Relaxed structures from a DFT study of Be on Ga's site at the As core of the perfect 60° dislocation in GaAs (F-43m)

They can include metastable forms and reference structures, such as a clean host or a free molecule. Learned potentials proposed many of the starting structures, and made any amorphous part.

The defect in the dipole's cell (As288BeGa287), relaxed in r2SCAN:
576
Lattice="18.9511 -19.7375 -0.8986 22.6495 19.7375 0.508 0 0 16.0337" pbc="T T T"
As 24.822 -0.433 -0.229
As 23.011 -3.709 0.008
Ga 18.328 -2.879 -0.01
Ga 25.319 -2.87 0.012
Ga 23.181 -6.173 0.138
As 16.091 -3.754 0.079
As 20.65 -16.863 0.213
Ga 23.033 -16.031 0.21
As 23.193 -13.562 0.237
As 25.609 -10.277 0.229
Ga 20.929 -9.454 0.221
As 20.873 -6.992 0.16
As 27.958 -6.921 0.204
Ga 16.263 -6.194 0.22
As 30.336 -3.435 0.188
Ga 16.125 -16.036 0.27
As 16.277 -13.581 0.329
Ga 25.558 -12.771 0.251
Ga 18.582 -12.742 0.267
As 18.624 -10.286 0.267
Ga 27.955 -9.441 0.269
Ga 30.3 -5.992 0.271
Ga 14.068 -9.476 0.387
As 14.007 -7.055 0.391
Ga 11.583 -3.028 0.435
As 11.133 -0.638 0.381
As 11.784 -10.283 0.516
Ga 32.878 -2.738 0.495
Ga 9.473 -6.291 0.635
As 7.172 -7.037 0.74
As 40.429 -0.438 0.667
As 33.502 -0.317 0.741
Ga 35.914 0.446 0.696
As 36.462 2.87 0.841
As 9.4 -3.925 0.891
Ga 5.218 -2.88 0.931
Ga 32.14 3.973 1.011
Ga 34.445 7.05 0.964
As 5.716 -0.45 1.077
Ga 8.155 0.291 1.127
Ga 1.203 0.437 1.052
As 8.83 2.72 1.148
As 32.132 6.36 1.065
As 29.904 3.111 1.15
As 11.316 5.999 1.249
Ga 27.565 7.082 1.246
Ga 29.82 10.298 1.171
Ga 11.349 3.443 1.265
Ga 13.649 6.921 1.325
As 13.658 9.444 1.275
As 27.529 9.501 1.264
Ga 16.002 10.271 1.349
Ga 25.447 3.745 1.416
As 18.405 6.151 1.408
As 25.316 6.19 1.357
Ga 20.711 6.982 1.405
As 20.672 9.444 1.379
Ga 22.977 10.282 1.356
As 23.035 12.738 1.386
As 16.066 12.76 1.355
Ga 18.427 13.556 1.399
Ga 25.342 13.591 1.351
As 25.534 16.037 1.436
As 14.441 -0.542 1.536
As 16.25 2.834 1.46
As 23.211 2.861 1.506
Ga 18.552 3.685 1.491
As 18.626 16.021 1.461
Ga 21.004 16.862 1.47
As 21.362 -0.44 1.748
Ga 16.669 0.385 1.665
Ga 23.619 0.421 1.732
As 28.274 -0.357 1.773
As 19.512 -3.716 2.019
Ga 21.79 -2.882 1.982
As 26.602 -3.657 2.061
Ga 14.916 -2.926 2.059
Ga 28.948 -2.771 2.12
Ga 30.27 0.903 2.07
Ga 19.541 -16.026 2.224
Ga 22.043 -12.737 2.241
As 22.095 -10.27 2.228
Ga 24.425 -9.456 2.223
As 17.419 -7.013 2.225
As 24.389 -6.978 2.159
Ga 19.697 -6.171 2.155
Ga 26.716 -6.138 2.184
As 17.203 -16.884 2.262
As 19.712 -13.566 2.264
Ga 15.182 -12.727 2.347
As 29.119 -10.319 2.292
Ga 17.483 -9.46 2.276
As 31.477 -6.887 2.307
As 15.199 -10.293 2.376
Ga 12.86 -6.26 2.411
As 12.735 -3.849 2.402
Ga 10.637 -9.505 2.541
Ga 33.855 -6.123 2.455
As 34.017 -3.637 2.507
As 10.602 -7.111 2.602
Ga 36.455 -2.862 2.571
As 36.971 -0.431 2.689
Ga 39.355 0.419 2.68
Ga 6.097 -6.141 2.761
Be 8.47 -3.099 2.809
Ga 32.573 0.733 2.789
As 6.34 -3.73 2.865
Ga 35.464 3.793 2.865
As 35.54 6.215 2.947
As 2.274 -0.42 3.049
As 33.173 3.087 2.984
As 8.991 -0.89 3.097
Ga 4.659 0.424 3.078
As 5.211 2.857 3.109
Ga 7.662 3.614 3.136
Ga 30.998 7.121 3.093
Ga 28.763 3.906 3.172
As 7.763 6.108 3.161
As 28.719 6.313 3.232
Ga 10.141 6.887 3.232
As 30.966 9.52 3.151
As 12.664 2.7 3.303
Ga 12.488 10.318 3.257
Ga 26.406 10.323 3.283
As 26.453 12.758 3.334
Ga 13.118 0.223 3.411
As 26.599 2.914 3.426
Ga 14.981 3.632 3.42
As 14.877 6.12 3.353
As 21.885 6.162 3.414
Ga 17.204 6.964 3.398
Ga 24.165 7.012 3.365
As 17.18 9.442 3.362
As 24.123 9.463 3.351
Ga 19.51 10.263 3.382
As 19.575 12.729 3.401
Ga 21.906 13.563 3.398
Ga 24.446 16.883 3.445
As 19.765 2.858 3.521
Ga 22.039 3.705 3.495
As 22.105 16.021 3.464
As 17.895 -0.445 3.716
Ga 20.156 0.41 3.711
Ga 27.044 0.498 3.725
As 24.822 -0.433 3.779
As 23.011 -3.709 4.017
Ga 18.325 -2.879 3.999
Ga 25.319 -2.87 4.021
Ga 23.181 -6.173 4.146
As 16.085 -3.753 4.085
As 20.649 -16.863 4.221
Ga 23.032 -16.031 4.214
As 23.193 -13.562 4.245
As 25.609 -10.277 4.238
Ga 20.929 -9.454 4.23
As 20.873 -6.992 4.168
As 27.958 -6.921 4.213
Ga 16.263 -6.192 4.227
As 30.337 -3.435 4.197
Ga 16.125 -16.036 4.278
As 16.277 -13.581 4.338
Ga 25.558 -12.771 4.259
Ga 18.582 -12.742 4.275
As 18.624 -10.286 4.275
Ga 27.955 -9.442 4.277
Ga 30.3 -5.992 4.28
Ga 14.068 -9.477 4.395
As 14.007 -7.057 4.397
Ga 11.59 -3.026 4.413
As 11.099 -0.653 4.354
As 11.783 -10.282 4.522
Ga 32.878 -2.739 4.504
Ga 9.471 -6.31 4.628
As 9.38 -3.935 4.628
As 7.167 -7.044 4.733
As 40.428 -0.438 4.675
As 33.502 -0.317 4.749
Ga 35.914 0.446 4.704
Ga 5.217 -2.88 4.841
As 36.462 2.87 4.849
Ga 8.149 0.297 5.031
Ga 32.14 3.972 5.02
Ga 34.444 7.05 4.972
As 5.713 -0.454 5.083
Ga 1.202 0.437 5.057
As 8.827 2.722 5.138
As 32.132 6.36 5.073
As 29.904 3.111 5.159
Ga 29.816 10.292 5.176
Ga 11.349 3.442 5.266
As 11.315 5.998 5.256
Ga 13.649 6.92 5.333
Ga 27.563 7.079 5.253
As 13.658 9.444 5.283
As 27.525 9.498 5.271
Ga 25.341 13.591 5.347
Ga 25.446 3.743 5.424
As 18.405 6.151 5.416
As 25.315 6.188 5.365
Ga 20.711 6.982 5.413
As 20.672 9.443 5.386
Ga 16.002 10.27 5.358
Ga 22.977 10.282 5.362
As 23.035 12.738 5.391
As 16.065 12.759 5.364
Ga 18.427 13.556 5.407
As 25.533 16.038 5.426
As 14.432 -0.542 5.537
As 16.249 2.832 5.468
As 23.21 2.86 5.515
Ga 18.551 3.684 5.499
As 18.626 16.021 5.47
Ga 21.003 16.862 5.477
Ga 16.663 0.382 5.67
Ga 23.618 0.42 5.74
As 21.361 -0.441 5.757
As 28.274 -0.357 5.782
As 19.511 -3.717 6.026
Ga 21.789 -2.882 5.99
As 26.602 -3.657 6.07
Ga 14.903 -2.926 6.063
Ga 28.948 -2.771 6.129
Ga 30.27 0.903 6.079
Ga 19.541 -16.026 6.232
Ga 22.043 -12.737 6.249
As 22.094 -10.27 6.237
Ga 24.425 -9.456 6.232
As 17.418 -7.013 6.233
As 24.389 -6.978 6.167
Ga 19.697 -6.172 6.163
Ga 26.716 -6.138 6.193
As 17.203 -16.884 6.27
As 19.712 -13.566 6.273
As 29.119 -10.32 6.301
Ga 17.483 -9.46 6.284
As 31.477 -6.887 6.315
Ga 15.182 -12.728 6.356
As 15.199 -10.294 6.385
Ga 12.865 -6.262 6.419
As 12.718 -3.855 6.394
Ga 10.634 -9.504 6.544
Ga 33.855 -6.123 6.463
As 34.017 -3.637 6.516
As 10.604 -7.106 6.599
Ga 36.455 -2.862 6.58
Ga 8.483 -3.115 6.743
As 36.97 -0.431 6.698
Ga 39.355 0.42 6.688
Ga 6.082 -6.2 6.759
Ga 32.573 0.732 6.798
As 6.168 -3.772 6.861
Ga 35.464 3.793 6.873
As 33.173 3.087 6.993
As 35.54 6.215 6.955
As 9.044 -0.736 7.087
As 2.274 -0.418 7.056
Ga 4.656 0.427 7.077
As 5.209 2.857 7.116
Ga 7.66 3.605 7.137
Ga 30.998 7.12 7.101
Ga 28.762 3.906 7.18
As 7.763 6.102 7.167
As 28.719 6.313 7.24
Ga 10.14 6.886 7.239
As 30.964 9.52 7.157
As 12.664 2.703 7.311
Ga 12.488 10.317 7.266
Ga 26.397 10.309 7.29
As 26.432 12.743 7.339
Ga 13.137 0.232 7.423
As 26.598 2.914 7.434
Ga 14.982 3.634 7.428
As 14.877 6.121 7.361
As 21.882 6.159 7.423
Ga 17.205 6.965 7.406
Ga 24.162 7.007 7.373
As 17.181 9.443 7.371
As 24.115 9.456 7.359
Ga 19.51 10.263 7.39
As 19.576 12.729 7.409
Ga 21.907 13.564 7.404
Ga 24.454 16.885 7.442
As 19.763 2.856 7.529
Ga 22.038 3.702 7.503
As 22.111 16.022 7.469
As 17.892 -0.446 7.722
Ga 20.153 0.409 7.719
Ga 27.043 0.497 7.734
As 24.822 -0.433 7.788
As 23.01 -3.709 8.025
Ga 18.321 -2.88 8.005
Ga 25.318 -2.871 8.029
As 16.08 -3.753 8.089
As 20.65 -16.864 8.229
Ga 23.032 -16.031 8.223
As 25.609 -10.279 8.245
Ga 20.929 -9.454 8.238
As 20.873 -6.993 8.177
As 27.959 -6.922 8.221
Ga 16.263 -6.192 8.235
Ga 23.18 -6.174 8.155
As 30.337 -3.435 8.206
Ga 16.125 -16.036 8.287
As 16.277 -13.581 8.347
As 23.193 -13.562 8.253
Ga 25.559 -12.773 8.266
Ga 18.582 -12.742 8.284
As 18.624 -10.286 8.284
Ga 27.955 -9.442 8.286
Ga 30.301 -5.993 8.288
Ga 14.067 -9.478 8.403
As 14.008 -7.057 8.406
Ga 11.636 -3.019 8.426
As 11.129 -0.644 8.389
As 11.781 -10.28 8.527
Ga 32.879 -2.739 8.513
Ga 9.477 -6.361 8.638
As 7.163 -7.047 8.745
As 40.429 -0.438 8.684
Ga 35.914 0.447 8.713
As 9.459 -3.981 8.75
As 33.502 -0.317 8.758
Ga 5.183 -2.861 8.89
As 36.461 2.871 8.859
Ga 32.14 3.972 9.028
Ga 34.444 7.052 8.979
As 5.71 -0.444 9.09
Ga 8.138 0.319 9.073
Ga 1.203 0.437 9.066
As 32.132 6.36 9.082
As 8.824 2.736 9.153
As 29.904 3.111 9.167
Ga 29.817 10.285 9.184
Ga 11.354 3.445 9.278
As 11.315 5.999 9.265
Ga 13.65 6.921 9.342
Ga 27.564 7.077 9.262
As 13.658 9.444 9.291
As 27.524 9.496 9.279
Ga 25.446 3.742 9.433
As 18.405 6.151 9.424
As 25.315 6.187 9.373
Ga 20.71 6.981 9.422
As 20.671 9.443 9.395
Ga 16.003 10.27 9.366
Ga 22.976 10.281 9.371
As 23.032 12.737 9.401
As 16.066 12.76 9.372
Ga 18.428 13.556 9.415
Ga 25.338 13.588 9.359
As 25.512 16.039 9.441
As 16.249 2.833 9.476
As 23.21 2.859 9.523
Ga 18.551 3.685 9.508
As 18.628 16.021 9.477
Ga 21.007 16.862 9.483
As 14.44 -0.543 9.552
Ga 16.669 0.385 9.68
Ga 23.618 0.42 9.748
As 21.36 -0.441 9.764
As 28.274 -0.358 9.79
As 19.507 -3.716 10.034
Ga 21.786 -2.883 9.998
As 26.602 -3.658 10.078
Ga 14.921 -2.926 10.08
Ga 28.948 -2.772 10.137
Ga 30.27 0.903 10.087
Ga 19.542 -16.026 10.241
As 22.095 -10.271 10.245
Ga 24.426 -9.458 10.24
As 17.417 -7.012 10.241
As 24.389 -6.98 10.175
Ga 19.696 -6.171 10.171
Ga 26.716 -6.139 10.201
As 17.203 -16.885 10.279
As 19.713 -13.567 10.281
Ga 22.044 -12.738 10.258
As 29.119 -10.32 10.309
Ga 17.482 -9.459 10.292
As 31.478 -6.887 10.324
Ga 15.182 -12.727 10.365
As 15.198 -10.293 10.394
Ga 12.868 -6.262 10.428
As 12.737 -3.85 10.416
Ga 33.856 -6.123 10.472
As 34.019 -3.637 10.524
Ga 10.639 -9.515 10.559
As 10.611 -7.118 10.619
Ga 36.458 -2.863 10.589
As 36.972 -0.431 10.706
Ga 39.355 0.419 10.697
Ga 6.081 -6.207 10.775
Ga 8.465 -3.095 10.812
Ga 32.573 0.733 10.806
As 6.162 -3.777 10.879
Ga 35.463 3.796 10.882
As 33.173 3.088 11.001
As 35.538 6.219 10.964
As 9.046 -0.727 11.111
As 2.274 -0.417 11.066
Ga 4.655 0.43 11.094
As 5.209 2.859 11.126
Ga 30.998 7.119 11.109
Ga 7.658 3.613 11.154
Ga 28.762 3.906 11.189
As 7.763 6.107 11.178
As 28.719 6.312 11.249
Ga 10.141 6.887 11.249
As 30.965 9.519 11.167
As 12.665 2.704 11.322
Ga 12.488 10.318 11.274
Ga 26.397 10.307 11.299
As 26.43 12.742 11.35
Ga 13.141 0.232 11.436
As 26.598 2.913 11.443
Ga 14.984 3.634 11.438
As 14.878 6.121 11.37
As 21.883 6.159 11.431
Ga 17.205 6.965 11.415
Ga 24.162 7.007 11.381
As 17.18 9.443 11.379
As 24.115 9.456 11.368
Ga 19.51 10.263 11.399
As 19.575 12.729 11.418
Ga 21.906 13.563 11.415
As 19.764 2.857 11.538
Ga 22.038 3.703 11.511
As 22.105 16.021 11.481
Ga 24.443 16.887 11.461
As 17.895 -0.445 11.732
Ga 20.156 0.409 11.728
Ga 27.043 0.497 11.742
As 24.822 -0.433 11.796
As 23.01 -3.709 12.032
Ga 18.325 -2.88 12.017
Ga 25.318 -2.871 12.037
As 16.085 -3.753 12.108
As 20.65 -16.864 12.238
Ga 23.033 -16.031 12.236
Ga 20.929 -9.454 12.246
As 20.873 -6.993 12.184
As 27.959 -6.921 12.23
Ga 16.264 -6.192 12.245
Ga 23.18 -6.174 12.163
As 30.337 -3.435 12.214
Ga 16.126 -16.036 12.295
As 23.193 -13.562 12.263
Ga 25.559 -12.774 12.279
Ga 18.582 -12.742 12.292
As 18.624 -10.286 12.291
As 25.609 -10.28 12.255
Ga 27.955 -9.442 12.295
Ga 30.301 -5.993 12.297
As 16.277 -13.581 12.354
Ga 14.067 -9.476 12.413
As 14.008 -7.054 12.418
Ga 11.637 -3.019 12.446
As 11.135 -0.643 12.408
As 11.781 -10.278 12.546
Ga 32.879 -2.739 12.521
Ga 9.479 -6.36 12.654
As 40.43 -0.438 12.693
Ga 35.915 0.447 12.721
As 7.165 -7.046 12.759
As 9.462 -3.98 12.793
As 33.503 -0.317 12.766
Ga 5.185 -2.86 12.915
As 36.462 2.871 12.866
Ga 32.14 3.973 13.037
Ga 34.444 7.053 12.992
As 5.711 -0.442 13.103
Ga 8.138 0.321 13.103
Ga 1.203 0.437 13.078
As 32.132 6.361 13.091
As 8.825 2.737 13.165
As 29.904 3.112 13.176
Ga 29.817 10.286 13.195
Ga 11.355 3.446 13.29
As 11.316 6 13.274
Ga 27.564 7.078 13.271
As 13.658 9.444 13.3
As 27.525 9.497 13.288
Ga 25.446 3.743 13.441
As 18.405 6.151 13.433
As 25.315 6.188 13.382
Ga 13.65 6.921 13.351
Ga 20.711 6.982 13.43
As 20.671 9.443 13.404
Ga 16.003 10.271 13.375
Ga 22.976 10.281 13.38
As 23.033 12.738 13.41
As 16.066 12.76 13.381
Ga 18.428 13.556 13.425
Ga 25.339 13.588 13.372
As 16.25 2.834 13.486
As 23.21 2.86 13.531
Ga 18.552 3.685 13.516
As 18.629 16.021 13.488
As 25.514 16.039 13.454
Ga 21.007 16.862 13.498
As 14.443 -0.542 13.562
Ga 16.671 0.385 13.689
As 21.361 -0.441 13.773
As 28.274 -0.357 13.798
Ga 23.619 0.42 13.757
As 19.513 -3.717 14.043
Ga 21.79 -2.882 14.006
As 26.602 -3.657 14.086
Ga 14.912 -2.927 14.095
Ga 28.948 -2.771 14.145
Ga 30.27 0.904 14.095
Ga 19.541 -16.026 14.25
Ga 24.425 -9.456 14.248
As 17.419 -7.013 14.25
As 24.389 -6.978 14.183
Ga 19.697 -6.172 14.18
Ga 26.716 -6.138 14.209
As 17.203 -16.884 14.287
As 19.712 -13.566 14.289
Ga 22.043 -12.737 14.267
As 22.094 -10.27 14.253
As 29.119 -10.32 14.318
Ga 17.484 -9.46 14.3
As 31.477 -6.887 14.332
Ga 15.183 -12.728 14.372
As 15.199 -10.294 14.402
Ga 12.864 -6.255 14.438
As 12.726 -3.844 14.443
Ga 33.855 -6.123 14.48
As 34.017 -3.637 14.532
Ga 10.636 -9.5 14.575
As 10.605 -7.102 14.643
Ga 36.455 -2.862 14.597
As 36.971 -0.431 14.714
Ga 39.355 0.42 14.706
Ga 6.084 -6.201 14.792
Ga 32.573 0.732 14.814
As 6.169 -3.774 14.899
Ga 8.484 -3.111 14.878
Ga 35.464 3.793 14.89
As 33.173 3.087 15.009
As 35.54 6.215 14.972
As 9.035 -0.727 15.135
As 2.276 -0.417 15.076
Ga 4.657 0.426 15.113
As 5.211 2.857 15.136
Ga 30.998 7.123 15.119
Ga 7.662 3.604 15.173
Ga 28.763 3.908 15.198
As 7.764 6.102 15.189
As 30.965 9.523 15.178
As 12.665 2.703 15.332
As 28.72 6.315 15.258
Ga 10.14 6.886 15.259
Ga 12.488 10.318 15.283
Ga 26.398 10.31 15.309
Ga 13.14 0.23 15.445
Ga 14.982 3.635 15.446
As 14.878 6.122 15.379
As 21.883 6.159 15.44
Ga 17.205 6.965 15.423
Ga 24.162 7.008 15.39
As 17.181 9.444 15.388
As 24.116 9.456 15.377
Ga 19.511 10.264 15.408
As 19.577 12.73 15.427
As 26.433 12.743 15.361
Ga 21.908 13.564 15.425
As 19.764 2.857 15.546
As 26.599 2.915 15.452
Ga 22.039 3.703 15.52
As 22.113 16.022 15.493
Ga 24.456 16.885 15.481
As 17.895 -0.445 15.742
Ga 20.156 0.41 15.736
Ga 27.044 0.498 15.751
